Simulation summary

hexagonal SrLiP [P6₃/mmc, No. 194] was studied in GGA-PBEsol, where its volume equals 21.6 Å³ per atom.